DFT (r2SCAN) predicts that Ba4PaRu3O12 in Cm has a net spin moment of 0.00 μB per atom.
DFT (r2SCAN) predicts that Sc3Co2Ga9 intermetallic in Immm has a volume per atom of 15.7 Å3/atom.
r²SCAN+rVV10 gives Sb2Se3 in P21/m an elastic modulus c44 of 31.5 GPa, an elastic modulus c55 of 8.7 GPa, an elastic modulus c66 of 12.1 GPa, an elastic modulus c15 of -1.7 GPa, an elastic modulus c25 of 0.8 GPa and an elastic modulus c35 of 7.0 GPa.
DFT (r2SCAN) gives ZrTi2Rh intermetallic in P4/mmm a volume per atom of 17.2 Å3/atom.